With r2SCAN meta-GGA, we obtain for a Cr substitutional on Mo in NbMoGe4 [C2/m, No. 12] (1 in every 6 substituted) an electronic DOS in a window of about ±0.4 eV centered on the Fermi energy of 0.318 states/eV per atom. Calculations on Ta2VMo3 [P4/mmm, No. 123] with PET-MAD-S 1.6 (machine-learned potential) yield a softest optical mode frequency at q = 0 (negative if unstable) of 71.74 cm-1.